Mg–As pair (neutral atoms, isolated), in the lowest electronic state located / scalar-relativistic r2SCAN / energy of the HOMO with the atoms 1.8 Å apart: -4.82 eV / energy of the HOMO with the atoms 2 Å apart: -4.48 eV / energy of the HOMO with the atoms 2.2 Å apart: -4.24 eV / energy of the HOMO with the atoms 2.4 Å apart: -4.23 eV
Al–P pair (neutral atoms, isolated), in the lowest electronic state located / scalar-relativistic r2SCAN / energy of the HOMO with the atoms 1.5 Å apart: -6.38 eV / energy of the HOMO with the atoms 1.6 Å apart: -6.10 eV / energy of the HOMO with the atoms 1.8 Å apart: -5.69 eV / energy of the HOMO with the atoms 2 Å apart: -5.45 eV
Y–Mo pair (neutral atoms, isolated), in the lowest electronic state located / scalar-relativistic r2SCAN / energy of the HOMO with the atoms 0.3 Å apart: -2.03 eV / energy of the HOMO with the atoms 0.35 Å apart: -2.73 eV / energy of the HOMO with the atoms 0.4 Å apart: -2.67 eV / energy of the HOMO with the atoms 0.45 Å apart: -2.58 eV / energy of the HOMO with the atoms 0.5 Å apart: -2.84 eV / energy of the HOMO with the atoms 0.6 Å apart: -3.52 eV
S–Fe pair (neutral atoms, isolated), in the lowest electronic state located / scalar-relativistic r2SCAN / energy of the HOMO with the atoms 1.1 Å apart: -5.12 eV / energy of the HOMO with the atoms 1.2 Å apart: -4.81 eV / energy of the HOMO with the atoms 1.3 Å apart: -4.74 eV / energy of the HOMO with the atoms 1.4 Å apart: -4.77 eV / energy of the HOMO with the atoms 1.5 Å apart: -4.87 eV / energy of the HOMO with the atoms 1.6 Å apart: -4.90 eV
S–Cd pair (neutral atoms, isolated), in the lowest electronic state located / scalar-relativistic r2SCAN / energy of the HOMO with the atoms 0.6 Å apart: -2.73 eV / energy of the HOMO with the atoms 0.7 Å apart: -4.26 eV / energy of the HOMO with the atoms 0.8 Å apart: -6.39 eV / energy of the HOMO with the atoms 0.9 Å apart: -7.00 eV / energy of the HOMO with the atoms 1 Å apart: -7.30 eV / energy of the HOMO with the atoms 1.1 Å apart: -7.04 eV
an isolated pair of neutral C and Hf atoms, lowest electronic state found / scalar-relativistic r2SCAN / energy of the HOMO with the atoms 0.2 Å apart: -4.30 eV / energy of the HOMO with the atoms 0.25 Å apart: -5.68 eV / energy of the HOMO with the atoms 0.3 Å apart: -5.97 eV / energy of the HOMO with the atoms 0.35 Å apart: -5.17 eV / energy of the HOMO with the atoms 0.4 Å apart: -4.12 eV / energy of the HOMO with the atoms 0.45 Å apart: -3.36 eV
Rh–Os pair (neutral atoms, isolated), in the lowest electronic state located / scalar-relativistic r2SCAN / energy of the HOMO with the atoms 0.9 Å apart: -4.16 eV / energy of the HOMO with the atoms 1 Å apart: -4.48 eV / energy of the HOMO with the atoms 1.1 Å apart: -3.65 eV / energy of the HOMO with the atoms 1.2 Å apart: -3.88 eV / energy of the HOMO with the atoms 1.3 Å apart: -3.93 eV / energy of the HOMO with the atoms 1.4 Å apart: -3.98 eV
Ba–Re pair (neutral atoms, isolated), in the lowest electronic state located / scalar-relativistic r2SCAN / energy of the HOMO with the atoms 0.9 Å apart: -2.33 eV / energy of the HOMO with the atoms 1 Å apart: -2.74 eV / energy of the HOMO with the atoms 1.1 Å apart: -3.94 eV / energy of the HOMO with the atoms 1.2 Å apart: -5.08 eV / energy of the HOMO with the atoms 1.3 Å apart: -4.51 eV / energy of the HOMO with the atoms 1.4 Å apart: -4.35 eV
isolated system of two neutral platinum atoms, in the lowest electronic state located / scalar-relativistic r2SCAN / energy of the HOMO with the atoms 1.6 Å apart: -4.74 eV / energy of the HOMO with the atoms 1.8 Å apart: -4.98 eV / energy of the HOMO with the atoms 2 Å apart: -5.21 eV / energy of the HOMO with the atoms 2.2 Å apart: -5.44 eV
P–Sb pair (neutral atoms, isolated), in the lowest electronic state located / scalar-relativistic r2SCAN / energy of the HOMO with the atoms 2.2 Å apart: -6.57 eV
S–Ga pair (neutral atoms, isolated), in the lowest electronic state located / scalar-relativistic r2SCAN / energy of the HOMO with the atoms 1.8 Å apart: -6.59 eV / energy of the HOMO with the atoms 2 Å apart: -6.51 eV
Rh–I pair (neutral atoms, isolated), in the lowest electronic state located / scalar-relativistic r2SCAN / energy of the HOMO with the atoms 1.4 Å apart: -5.45 eV / energy of the HOMO with the atoms 1.5 Å apart: -5.55 eV / energy of the HOMO with the atoms 1.6 Å apart: -5.53 eV / energy of the HOMO with the atoms 1.8 Å apart: -5.27 eV / energy of the HOMO with the atoms 2 Å apart: -5.02 eV / energy of the HOMO with the atoms 2.2 Å apart: -5.19 eV
Cl–Ag pair (neutral atoms, isolated), in the lowest electronic state located / scalar-relativistic r2SCAN / energy of the HOMO with the atoms 1.2 Å apart: -6.73 eV / energy of the HOMO with the atoms 1.3 Å apart: -6.61 eV / energy of the HOMO with the atoms 1.4 Å apart: -6.55 eV / energy of the HOMO with the atoms 1.5 Å apart: -6.53 eV / energy of the HOMO with the atoms 1.6 Å apart: -6.53 eV / energy of the HOMO with the atoms 1.8 Å apart: -6.57 eV
B–As pair (neutral atoms, isolated), in the lowest electronic state located / scalar-relativistic r2SCAN / energy of the HOMO with the atoms 1.4 Å apart: -6.98 eV / energy of the HOMO with the atoms 1.5 Å apart: -6.71 eV / energy of the HOMO with the atoms 1.6 Å apart: -6.44 eV
an isolated pair of neutral Na and Ru atoms, lowest electronic state found / scalar-relativistic r2SCAN / energy of the HOMO with the atoms 0.2 Å apart: -4.10 eV / energy of the HOMO with the atoms 0.25 Å apart: -3.31 eV / energy of the HOMO with the atoms 0.3 Å apart: -3.48 eV / energy of the HOMO with the atoms 0.35 Å apart: -3.88 eV / energy of the HOMO with the atoms 0.4 Å apart: -4.43 eV / energy of the HOMO with the atoms 0.45 Å apart: -4.90 eV
Xe–Bi pair (neutral atoms, isolated), in the lowest electronic state located / scalar-relativistic r2SCAN / energy of the HOMO with the atoms 0.4 Å apart: -4.80 eV / energy of the HOMO with the atoms 0.45 Å apart: -3.90 eV / energy of the HOMO with the atoms 0.5 Å apart: -4.01 eV / energy of the HOMO with the atoms 0.6 Å apart: -4.55 eV / energy of the HOMO with the atoms 0.7 Å apart: -2.30 eV / energy of the HOMO with the atoms 0.8 Å apart: -3.34 eV
K–Os pair (neutral atoms, isolated), in the lowest electronic state located / scalar-relativistic r2SCAN / energy of the HOMO with the atoms 1.3 Å apart: -4.57 eV / energy of the HOMO with the atoms 1.4 Å apart: -4.57 eV / energy of the HOMO with the atoms 1.5 Å apart: -4.42 eV / energy of the HOMO with the atoms 1.6 Å apart: -4.05 eV / energy of the HOMO with the atoms 1.8 Å apart: -3.49 eV / energy of the HOMO with the atoms 2 Å apart: -3.99 eV
Ar–Cs pair (neutral atoms, isolated), in the lowest electronic state located / scalar-relativistic r2SCAN / energy of the HOMO with the atoms 3.25 Å apart: -2.19 eV / energy of the HOMO with the atoms 3.5 Å apart: -2.21 eV / energy of the HOMO with the atoms 3.75 Å apart: -2.23 eV
Br–La pair (neutral atoms, isolated), in the lowest electronic state located / scalar-relativistic r2SCAN / energy of the HOMO with the atoms 2.2 Å apart: -2.78 eV / energy of the HOMO with the atoms 2.4 Å apart: -3.01 eV
Rb–Zr pair (neutral atoms, isolated), in the lowest electronic state located / scalar-relativistic r2SCAN / energy of the HOMO with the atoms 1.3 Å apart: -3.52 eV / energy of the HOMO with the atoms 1.4 Å apart: -3.36 eV / energy of the HOMO with the atoms 1.5 Å apart: -3.29 eV / energy of the HOMO with the atoms 1.6 Å apart: -3.22 eV / energy of the HOMO with the atoms 1.8 Å apart: -3.14 eV / energy of the HOMO with the atoms 2 Å apart: -2.99 eV
Tc–Sn pair (neutral atoms, isolated), in the lowest electronic state located / scalar-relativistic r2SCAN / energy of the HOMO with the atoms 0.8 Å apart: -4.72 eV / energy of the HOMO with the atoms 0.9 Å apart: -4.89 eV / energy of the HOMO with the atoms 1 Å apart: -4.77 eV / energy of the HOMO with the atoms 1.1 Å apart: -4.46 eV / energy of the HOMO with the atoms 1.2 Å apart: -4.25 eV / energy of the HOMO with the atoms 1.3 Å apart: -4.15 eV
Ne–Ta pair (neutral atoms, isolated), in the lowest electronic state located / scalar-relativistic r2SCAN / energy of the HOMO with the atoms 1.2 Å apart: -2.68 eV / energy of the HOMO with the atoms 1.3 Å apart: -2.72 eV / energy of the HOMO with the atoms 1.4 Å apart: -3.05 eV / energy of the HOMO with the atoms 1.5 Å apart: -3.41 eV / energy of the HOMO with the atoms 1.6 Å apart: -3.66 eV / energy of the HOMO with the atoms 1.8 Å apart: -3.99 eV
Ga–Cd pair (neutral atoms, isolated), in the lowest electronic state located / scalar-relativistic r2SCAN / energy of the HOMO with the atoms 2.2 Å apart: -3.82 eV / energy of the HOMO with the atoms 2.4 Å apart: -3.65 eV / energy of the HOMO with the atoms 2.6 Å apart: -3.51 eV
Mg–Cs pair (neutral atoms, isolated), in the lowest electronic state located / scalar-relativistic r2SCAN / energy of the HOMO with the atoms 3 Å apart: -1.81 eV / energy of the HOMO with the atoms 3.25 Å apart: -2.24 eV / energy of the HOMO with the atoms 3.5 Å apart: -2.27 eV / energy of the HOMO with the atoms 3.75 Å apart: -2.30 eV